formula  case  method  remark  result
gas-phase reaction Lu(NH2)3 → Lu(NH2)2 + NH2  -  a collision-limit estimate on PBE0-D3(BJ)  not checked against measurements  upper-limit estimate of log10(k_∞ / s⁻¹) at T = 200 °C -23.9; upper-limit estimate of log10(k_∞ / s⁻¹) at T = 300 °C -16.5; upper-limit estimate of log10(k_∞ / s⁻¹) at T = 400 °C -11.3
gas-phase reaction AlH3(OMe2) → AlH3 + Me2O  -  a collision-limit estimate on PBE0-D3(BJ)  not checked against measurements  upper-limit estimate of log10(k_∞ / s⁻¹) at T = 200 °C 6.3; upper-limit estimate of log10(k_∞ / s⁻¹) at T = 300 °C 8.1; upper-limit estimate of log10(k_∞ / s⁻¹) at T = 400 °C 9.4
gas-phase reaction Ga(NHMe)3 → Ga(NHMe)2 + NHMe  -  a collision-limit estimate on ωB97M(2)//PBE0-D3(BJ)  not checked against measurements  upper-limit estimate of log10(k_∞ / s⁻¹) at T = 200 °C -19.0; upper-limit estimate of log10(k_∞ / s⁻¹) at T = 300 °C -12.3; upper-limit estimate of log10(k_∞ / s⁻¹) at T = 400 °C -7.6
the gas-phase reaction Ca(EtCp)2 → Ca(EtCp) + EtCp  -  a collision-limit estimate on PBE0-D3(BJ)  not checked against measurements  upper-limit estimate of log10(k_∞ / s⁻¹) at T = 200 °C -21.2; upper-limit estimate of log10(k_∞ / s⁻¹) at T = 300 °C -13.9; upper-limit estimate of log10(k_∞ / s⁻¹) at T = 400 °C -8.8
gas-phase reaction MgCpPh → MgCp + Ph  -  a collision-limit estimate on r²SCAN-D4//PBE0-D3(BJ)  not checked against measurements  upper-limit estimate of log10(k_∞ / s⁻¹) at T = 200 °C -13.1; upper-limit estimate of log10(k_∞ / s⁻¹) at T = 300 °C -7.7; upper-limit estimate of log10(k_∞ / s⁻¹) at T = 400 °C -3.9
gas-phase reaction [Ge(NMe2)2]2 → 2 Ge(NMe2)2  -  a collision-limit estimate on ωB97M(2)//PBE0-D3(BJ)  not checked against measurements; at the collision or kT/h limit  upper-limit estimate of log10(k_∞ / s⁻¹) at T = 400 °C 13.1
gas-phase reaction PtI3 → PtI2 + I  -  a collision-limit estimate on ωB97M-V//PBE0-D3(BJ)  not checked against measurements; unsure, as CCSD(T) disagrees; spin-orbit coupling is treated only roughly  upper-limit estimate of log10(k_∞ / s⁻¹) at T = 200 °C 2.6; upper-limit estimate of log10(k_∞ / s⁻¹) at T = 300 °C 4.7; upper-limit estimate of log10(k_∞ / s⁻¹) at T = 400 °C 6.2
gas-phase reaction GaH2(NHtBu) → GaH2 + NHtBu  -  a collision-limit estimate on ωB97M-V//PBE0-D3(BJ)  not checked against measurements  upper-limit estimate of log10(k_∞ / s⁻¹) at T = 200 °C -20.9; upper-limit estimate of log10(k_∞ / s⁻¹) at T = 300 °C -14.0; upper-limit estimate of log10(k_∞ / s⁻¹) at T = 400 °C -9.1
gas-phase reaction [AlH2(OEt)]2 → 2 AlH2(OEt)  -  a collision-limit estimate on r²SCAN-D4//PBE0-D3(BJ)  not checked against measurements  upper-limit estimate of log10(k_∞ / s⁻¹) at T = 200 °C -7.7; upper-limit estimate of log10(k_∞ / s⁻¹) at T = 300 °C -2.9; upper-limit estimate of log10(k_∞ / s⁻¹) at T = 400 °C 0.5
the gas-phase reaction Cr(CO)5(PMe3) → Cr(CO)5 + PMe3  -  a collision-limit estimate on r²SCAN-D4//PBE0-D3(BJ)  not checked against measurements  upper-limit estimate of log10(k_∞ / s⁻¹) at T = 200 °C -4.9; upper-limit estimate of log10(k_∞ / s⁻¹) at T = 300 °C -0.8; upper-limit estimate of log10(k_∞ / s⁻¹) at T = 400 °C 2.0
gas-phase reaction YCp2H → YCp2 + H  -  a collision-limit estimate on PBE0-D3(BJ)  not checked against measurements  upper-limit estimate of log10(k_∞ / s⁻¹) at T = 200 °C -16.8; upper-limit estimate of log10(k_∞ / s⁻¹) at T = 300 °C -11.1; upper-limit estimate of log10(k_∞ / s⁻¹) at T = 400 °C -7.0
gas-phase reaction PtBr4 → PtBr3 + Br  -  a collision-limit estimate on ωB97M(2)//PBE0-D3(BJ)  not checked against measurements; the functionals disagree widely; a ground state's spin is unsure  upper-limit estimate of log10(k_∞ / s⁻¹) at T = 200 °C 0.9; upper-limit estimate of log10(k_∞ / s⁻¹) at T = 300 °C 3.7; upper-limit estimate of log10(k_∞ / s⁻¹) at T = 400 °C 5.6
gas-phase reaction Mn(Me-amd)2 → Mn(Me-amd) + Me-amd  Me-amd: N,N'-dimethylacetamidinato  a collision-limit estimate on r²SCAN-D4//PBE0-D3(BJ)  not checked against measurements  upper-limit estimate of log10(k_∞ / s⁻¹) at T = 200 °C -19.6; upper-limit estimate of log10(k_∞ / s⁻¹) at T = 300 °C -12.7; upper-limit estimate of log10(k_∞ / s⁻¹) at T = 400 °C -7.9
the gas-phase reaction Ta(NEt)(NEtMe)3 → Ta(NEt)(NEtMe)2 + NEtMe  -  a collision-limit estimate on PBE0-D3(BJ)  not checked against measurements  upper-limit estimate of log10(k_∞ / s⁻¹) at T = 200 °C -19.5; upper-limit estimate of log10(k_∞ / s⁻¹) at T = 300 °C -12.4; upper-limit estimate of log10(k_∞ / s⁻¹) at T = 400 °C -7.5
gas-phase reaction BCl(NMe2)2 → B(NMe2)2 + Cl  -  a collision-limit estimate on r²SCAN-D4//PBE0-D3(BJ)  not checked against measurements  upper-limit estimate of log10(k_∞ / s⁻¹) at T = 200 °C -37.0; upper-limit estimate of log10(k_∞ / s⁻¹) at T = 300 °C -27.5; upper-limit estimate of log10(k_∞ / s⁻¹) at T = 400 °C -20.8
gas-phase reaction MgF2 → MgF + F  -  a collision-limit estimate on ωB97M-V//PBE0-D3(BJ)  not checked against measurements  upper-limit estimate of log10(k_∞ / s⁻¹) at T = 200 °C -47.0; upper-limit estimate of log10(k_∞ / s⁻¹) at T = 300 °C -35.9; upper-limit estimate of log10(k_∞ / s⁻¹) at T = 400 °C -28.1
the gas-phase reaction ZnH(iPr) → ZnH + iPr  -  a collision-limit estimate on CCSD(T)//PBE0-D3(BJ)  not checked against measurements  upper-limit estimate of log10(k_∞ / s⁻¹) at T = 200 °C -12.7; upper-limit estimate of log10(k_∞ / s⁻¹) at T = 300 °C -7.3; upper-limit estimate of log10(k_∞ / s⁻¹) at T = 400 °C -3.6
the gas-phase reaction InMe3(NH2Me) → InMe3 + MeNH2  -  a collision-limit estimate on PBE0-D3(BJ)  not checked against measurements  upper-limit estimate of log10(k_∞ / s⁻¹) at T = 200 °C 10.3; upper-limit estimate of log10(k_∞ / s⁻¹) at T = 300 °C 11.6; upper-limit estimate of log10(k_∞ / s⁻¹) at T = 400 °C 12.5
gas-phase reaction HfMe3 → HfMe2 + Me  -  a collision-limit estimate on r²SCAN-D4//PBE0-D3(BJ)  not checked against measurements  upper-limit estimate of log10(k_∞ / s⁻¹) at T = 200 °C -16.3; upper-limit estimate of log10(k_∞ / s⁻¹) at T = 300 °C -10.5; upper-limit estimate of log10(k_∞ / s⁻¹) at T = 400 °C -6.4
gas-phase reaction HfF4(py) → HfF4 + pyridine  py: pyridine  a collision-limit estimate on PBE0-D3(BJ)  not checked against measurements  upper-limit estimate of log10(k_∞ / s⁻¹) at T = 200 °C 6.2; upper-limit estimate of log10(k_∞ / s⁻¹) at T = 300 °C 8.2; upper-limit estimate of log10(k_∞ / s⁻¹) at T = 400 °C 9.6
gas-phase reaction Co(Me-amd)3 → Co(Me-amd)2 + Me-amd  Me-amd: N,N'-dimethylacetamidinato  a collision-limit estimate on ωB97M(2)//PBE0-D3(BJ)  not checked against measurements; the functionals disagree widely; far from the other functionals; a ground state's spin is unsure  upper-limit estimate of log10(k_∞ / s⁻¹) at T = 200 °C -7.2; upper-limit estimate of log10(k_∞ / s⁻¹) at T = 300 °C -2.1; upper-limit estimate of log10(k_∞ / s⁻¹) at T = 400 °C 1.6
gas-phase reaction GeMe(OH)3 → Ge(OH)3 + Me  -  a collision-limit estimate on ωB97M-V//PBE0-D3(BJ)  not checked against measurements  upper-limit estimate of log10(k_∞ / s⁻¹) at T = 200 °C -19.0; upper-limit estimate of log10(k_∞ / s⁻¹) at T = 300 °C -12.4; upper-limit estimate of log10(k_∞ / s⁻¹) at T = 400 °C -7.8
gas-phase reaction CrCl3 → CrCl2 + Cl  -  a collision-limit estimate on r²SCAN-D4//PBE0-D3(BJ)  not checked against measurements  upper-limit estimate of log10(k_∞ / s⁻¹) at T = 200 °C -18.5; upper-limit estimate of log10(k_∞ / s⁻¹) at T = 300 °C -12.3; upper-limit estimate of log10(k_∞ / s⁻¹) at T = 400 °C -8.0
gas-phase reaction InI3 → InI2 + I  -  a collision-limit estimate on r²SCAN-D4//PBE0-D3(BJ)  not checked against measurements  upper-limit estimate of log10(k_∞ / s⁻¹) at T = 200 °C -8.9; upper-limit estimate of log10(k_∞ / s⁻¹) at T = 300 °C -4.3; upper-limit estimate of log10(k_∞ / s⁻¹) at T = 400 °C -1.1